DFT results

We ran r2SCAN shifted to the HSE06 gap on Rh5Sb5Ta4 (#82) and found that its calculated blueshift of the absorption onset from the bandgap is 0.56 eV, its absorption threshold for vertical transitions at α = 10 μm⁻¹ is 2.29 eV, its α_dir(589 nm) is 0.44 per μm and its theoretical maximum power conversion efficiency of a 0.5 μm thick solar cell from direct absorption is 14.3 %.
We ran r2SCAN+rVV10 shifted to the HSE06 gap on MoS2Se4W2 (#156) and found that its calculated blueshift of the absorption onset from the bandgap is 0.79 eV, its absorption threshold for vertical transitions at α = 10 μm⁻¹ is 2.17 eV, its α_dir(589 nm) is 8.7 per μm and its theoretical maximum power conversion efficiency of a 0.5 μm thick solar cell from direct absorption is 13.2 %.
When Cs4NpSe8Y3 (#166) is calculated with r2SCAN+rVV10 shifted to the HSE06 gap, the calculated blueshift of the absorption onset from the bandgap is 0.15 eV, the absorption threshold for vertical transitions at α = 10 μm⁻¹ is 3.83 eV, the α_dir(589 nm) is 2.1 per μm and the theoretical maximum power conversion efficiency of a 0.5 μm thick solar cell from direct absorption is 22.3 %.
We ran r2SCAN shifted to the HSE06 gap on Cr2O8PaTl (#12) and found that its calculated blueshift of the absorption onset from the bandgap is 0.30 eV, its absorption threshold for vertical transitions at α = 10 μm⁻¹ is 2.49 eV, its α_dir(589 nm) is 0.00 per μm and its theoretical maximum power conversion efficiency of a 0.5 μm thick solar cell from direct absorption is 10.7 %.
When Br6CsMgTi (#5) is calculated with r2SCAN+U+rVV10 shifted to the HSE06 gap, the calculated blueshift of the absorption onset from the bandgap is 1.13 eV, the absorption threshold for vertical transitions at α = 10 μm⁻¹ is 4.01 eV, the α_dir(589 nm) is 0.00 per μm and the theoretical maximum power conversion efficiency of a 0.5 μm thick solar cell from direct absorption is 1.9 %.
When Cl5FePd (#15) is calculated with r2SCAN+U+rVV10 shifted to the HSE06 gap, the calculated blueshift of the absorption onset from the bandgap is 0.19 eV, the absorption threshold for vertical transitions at α = 10 μm⁻¹ is 2.84 eV, the α_dir(589 nm) is 0.0087 per μm and the theoretical maximum power conversion efficiency of a 0.5 μm thick solar cell from direct absorption is 16.3 %.
We ran r2SCAN+U shifted to the HSE06 gap on Fe3Ge2O8 (P21/c) and found that its calculated blueshift of the absorption onset from the bandgap is 0.14 eV, its absorption threshold for vertical transitions at α = 10 μm⁻¹ is 3.29 eV, its α_dir(589 nm) is 6.7 per μm and its theoretical maximum power conversion efficiency of a 0.5 μm thick solar cell from direct absorption is 13.9 %.
We ran r2SCAN+rVV10 shifted to the HSE06 gap on FeRb2Se2 (#72) and found that its calculated blueshift of the absorption onset from the bandgap is 0.05 eV, its absorption threshold for vertical transitions at α = 10 μm⁻¹ is 2.89 eV, its α_dir(589 nm) is 0.00 per μm and its theoretical maximum power conversion efficiency of a 0.5 μm thick solar cell from direct absorption is 5.4 %.
We ran r2SCAN+rVV10 shifted to the HSE06 gap on BaCl8Na2Pu (#10) and found that its calculated blueshift of the absorption onset from the bandgap is 0.58 eV, its absorption threshold for vertical transitions at α = 10 μm⁻¹ is 2.68 eV, its α_dir(589 nm) is 1.0 per μm and its theoretical maximum power conversion efficiency of a 0.5 μm thick solar cell from direct absorption is 16.5 %.
We ran r2SCAN shifted to the HSE06 gap+SOC on IOPaSe (#160) and found that its calculated blueshift of the absorption onset from the bandgap is 0.15 eV, its absorption threshold for vertical transitions at α = 10 μm⁻¹ is 1.84 eV, its α_dir(589 nm) is 18 per μm and its theoretical maximum power conversion efficiency of a 0.5 μm thick solar cell from direct absorption is 27.9 %.
We ran r2SCAN shifted to the HSE06 gap on Cu2MgO4 (#63) and found that its calculated blueshift of the absorption onset from the bandgap is 0.23 eV, its absorption threshold for vertical transitions at α = 10 μm⁻¹ is 2.09 eV, its α_dir(589 nm) is 13 per μm and its theoretical maximum power conversion efficiency of a 0.5 μm thick solar cell from direct absorption is 20.2 %.
When β-sodium azide is calculated with r2SCAN shifted to the HSE06 gap, the calculated blueshift of the absorption onset from the bandgap is 0.72 eV, the absorption threshold for vertical transitions at α = 10 μm⁻¹ is 6.29 eV, the α_dir(589 nm) is 0.00 per μm and the theoretical maximum power conversion efficiency of a 0.5 μm thick solar cell from direct absorption is 0.0 %.
When ZnAl2B28 (P1) is calculated with r2SCAN shifted to the HSE06 gap, the calculated blueshift of the absorption onset from the bandgap is 0.40 eV, the absorption threshold for vertical transitions at α = 10 μm⁻¹ is 2.86 eV, the α_dir(589 nm) is 5.0 per μm and the theoretical maximum power conversion efficiency of a 0.5 μm thick solar cell from direct absorption is 22.7 %.
We ran r2SCAN shifted to the HSE06 gap on B2C4Ca9Cl8 (#63) and found that its calculated blueshift of the absorption onset from the bandgap is 0.25 eV, its absorption threshold for vertical transitions at α = 10 μm⁻¹ is 2.86 eV, its α_dir(589 nm) is 0.00 per μm and its theoretical maximum power conversion efficiency of a 0.5 μm thick solar cell from direct absorption is 12.6 %.
When LuN3Zn3 (#194) is calculated with r2SCAN shifted to the HSE06 gap, the calculated blueshift of the absorption onset from the bandgap is 0.02 eV, the absorption threshold for vertical transitions at α = 10 μm⁻¹ is 3.19 eV, the α_dir(589 nm) is 3.3 per μm and the theoretical maximum power conversion efficiency of a 0.5 μm thick solar cell from direct absorption is 27.1 %.
When Bi2Mg2Sr (#139) is calculated with r2SCAN shifted to the HSE06 gap+SOC, the calculated blueshift of the absorption onset from the bandgap is 0.42 eV, the absorption threshold for vertical transitions at α = 10 μm⁻¹ is 1.48 eV, the α_dir(589 nm) is 34 per μm and the theoretical maximum power conversion efficiency of a 0.5 μm thick solar cell from direct absorption is 1.1 %.